DFT results

| compound | symmetry | theory | result |
|---|---|---|---|
| Dy2Cu(SO4)2(TeO3)2 | P-1, #2 | r²SCAN | magnitude of the Cu spin magnetic moment with spin-orbit coupling, excluding 4f moments 0.68 μ_B |
| Cs2TaAt6 | I4/mmm, #139 | r2SCAN+rVV10 shifted to the HSE06 gap | theoretical absorption edge offset above Eg 1.15 eV; photon energy hν at the 10 per micron onset of direct absorption 2.36 eV; absorption coefficient at 589 nm from direct transitions 0.98 per μm; ideal solar cell efficiency for a 0.5 μm thick absorber with direct absorption only 9.6 % |